Calculated properties

[GW (G₀W₀@PBE)] ScInN2 in No. 166: computed Eg^dir = 3.338 eV
[rVV10] WMoTeSe3 in P1, +2% uniaxial strain along [001], other dimensions held (remark: doubtful: it relaxed to a cell whose proportions differ from the given one's by over 8%): hole effective mass mh* harmonically averaged over directions = 1.028 mₑ, strain energy = 4.105 meV per atom, longitudinal stress in uniaxial tension (+) or compression (−) = 2.827 GPa